bare β-Si3N4(0001), surface Si atom (bonded to 3 N, and to C of the adsorbate; 0.3 Å below the adsorbate-free surface's top heavy atom) beside reacted hexafluoroacetylacetone (enol) (split into C5HF6O2 (on N and Si) and H (on N)), coverage 0.67 per nm² by r2SCAN+rVV10 (remark: the surface is metastable, as it has a lower form; other products may be lower) -> smallest bonded Si–N distance 1.72 Å, longest Si-N bond distance 1.78 Å, Si–C(ads) bond length 1.90 Å